First-principles data

We ran HSE06-D3(BJ)//r²SCAN+rVV10 on the reaction O-H* + Ru(PhEt)(Et-chd) → O-Ru(PhEt)(Et-chd·H)* (Ru(PhEt)(Et-chd) = (1-ethyl-1,4-cyclohexadiene)(ethylbenzene)ruthenium) at a full inhibitor layer of butylphosphonic acid (bound by BuPO3H2 + OH* → PC4H10O3* + H2O; 3.4 per nm²) on non-crystalline SiO$_2$ with 4.1 surface OH groups per square nanometer (1.45 nm² of surface per supercell) (remark: not checked against measurements; a structure isn't fully relaxed; from a constrained structure, not a true saddle; one patch of a glass that a learned potential made; the slab has a lower form) and found that its transition-state energy relative to the separated reactants is 5.82 eV, its barrier height measured from the adsorbed state is 6.79 eV and its E$_{TS}$(inhibited) − E$_{TS}$(uninhibited), each at its best site is 6.63 eV. We ran LAK on r²SCAN geometries on an O atom (bonded to 1 In and 2 Ga; 3.66 Å from the defect) at an O vacancy (charge 0; the missing O was bonded to 2 In and 1 Zn; nearest metals In at 1.6 Å, In at 1.9 Å, Zn at 3.4 Å, Zn at 3.4 Å and Zn at 3.5 Å) in low-density non-crystalline InGaZnO$_4$ (mass density 5.53 g/cm³) (remark: such values missed their lab check; a learned potential made the glass) and found that its ¹⁷O QCC (C_Q) is 5.18 MHz. When HCOOH* dissociation to HCOO* and H* on the Ru(0001) surface with 1.3 preadsorbed EtCp ligands per nm² (slab area 1.59 × 10⁻¹⁴ cm² per cell) is calculated with RPBE//rev-vdW-DF2 (remark: not checked against measurements), the surface reaction energy ΔE, each adsorbate in its own cell is -0.72 eV. When a freestanding 1.19-nm-thick (111)-oriented thin film of Ag in #225 (5 ML, T = 300 K, I ∥ [1$\bar{2}$1]) is calculated with r2SCAN meta-GGA (remark: not checked against measurements), the ballistic conductance per unit width is 13.3 G₀/nm, the ballistic Landauer conductance per cross-sectional area G/A is 0.871 ×10¹⁵ S/m², the ballistic conductance per unit area relative to bulk is 1.00 and the σ/σ$_{bulk}$ in the constant relaxation time approximation with τ = τ$_{bulk}$ is 0.976. When an O atom (bonded to 3 In and 1 Zn; 3.48 Å from the defect) at an O vacancy (charge +2; the missing O was bonded to 2 In and 2 Zn; nearest metals In at 2.2 Å, In at 2.3 Å, Zn at 2.4 Å, Zn at 2.8 Å and Zn at 3.0 Å) in amorphous indium gallium zinc oxide with an atomic ratio of In:Ga:Zn = 3:1:1 is calculated with r2SCAN meta-GGA (remark: such values missed their lab check; a learned potential made the glass; the sign means little, as η is near 1), the ¹⁷O QCC (C_Q) is 1.41 MHz and the electric-field-gradient (EFG) asymmetry η is 0.94. When Hf on Si's site next to Mg on Si's site in beta-Si3N4 in P63/m (charge -1, C1 but nearly Cs symmetry, local vibrational mode: the highest of 2, mostly of atoms other than the defect's Mg) is calculated with RPBE at r²SCAN's lattice, the harm. freq. is 1209 1/cm. When BaPb in #63 (r2SCAN-optimized geometry with lattice parameters c < a < b) is calculated with r²SCAN + Boltzmann transport with a constant mean free path (remark: this method missed its lab check; a component's sign depends on the scattering that is assumed; so anisotropic that a polycrystal's value can lie far from the mean), the ordinary Hall coefficient R$_0$ at 295 K in a weak field parallel to a (negative for electron-like carriers) is -43.9 ×10⁻¹⁰ m³/C, the ordinary Hall effect (OHE) coefficient in a weak b-axis magnetic field at 295 K (negative for electrons) is 9.47 ×10⁻¹⁰ m³/C, the 295 K low-field ordinary Hall coefficient (B along c, electrons negative, holes positive) is -37.9 ×10⁻¹⁰ m³/C and the ordinary Hall effect (OHE) coefficient averaged over orientations at 295 K (weak field, negative for electrons) is -24.1 ×10⁻¹⁰ m³/C. When the gas-phase dissociation VH3 → VH2 + H is calculated with PBE0-D3(BJ)//ωB97X-D3(BJ) (remark: not checked against measurements), the bond strength (BDE, 0 K) is 2.12 eV. When a bilayer of α-In2Se3 (fourfold side down) on α-In2Se3 (fourfold side up) in AcBbA AbBcA stacking (out-of-plane pressure of 2 GPa, stacking labeled bottom to top, anions in uppercase) is calculated with optB86b-vdW (remark: not checked against measurements; a layer's own planes slip at some shifts, so it may keep its form only by symmetry; sensitive to the choice of valence shells), the energy (enthalpy) relative to AcBbA BcCaB stacking is 232.35 meV per unit cell and the distance from the top atomic plane of the lower layer to the bottom atomic plane of the upper layer is 3.489 Å. We ran HSE06 on r²SCAN geometries on cleavage fracture on a (110) plane decorated with Ge_Si substitutional defects in Si in #227 (1.19 Ge atoms/nm² (1 per 4 primitive surface cells), charge-neutral supercell, cleaved between atomic layers 1.92 Å apart) (remark: not checked against measurements) and found that its segregation energy per Ge atom from the bulk to the relaxed fracture surface (negative for an embrittler) is -0.32 eV, its relaxed (W$_{sep}$ − W$_{sep}$,pure)/W$_{sep}$,pure is -1.8 % and its relaxed cleavage energy (sum over both faces) is 3.44 J m-2. We ran transition-state theory on ωB97M-V//r²SCAN+rVV10 on the reaction O-H* + MoO2Br2 → O-MoO2Br* + HBr at a full inhibitor layer of acetylacetone (enol) (bound by Hacac + OH* → C5H7O2* + H2O; 3.6 per nm²), less one molecule per cell, on non-crystalline Al$_2$O$_3$ with 7.2 surface OH groups per square nanometer (1.11 nm² supercell, gas pressure 10 Pa) (remark: not checked against measurements; an unconfirmed saddle; one patch of a glass that a learned potential made; the slab has a lower form; with estimated vibrations) and found that its log10 of the net rate per site in s⁻¹ at 250 °C, ignoring competing reactions is 4.1, its log10 of the net rate per site in s⁻¹ at 400 °C, ignoring competing reactions is 3.9 and its log10 of the net rate per site in s⁻¹ at 550 °C, ignoring competing reactions is 3.4. When single Ir atom on S-deficient freestanding monolayer 1T-SnS$_2$, with a closest pair of S atoms removed from the top and bottom surfaces (where the adatom comes to rest) is calculated with r²SCAN+rVV10 (remark: this method missed its lab check), the distance from the sheet's mid-plane is 0.79 Å.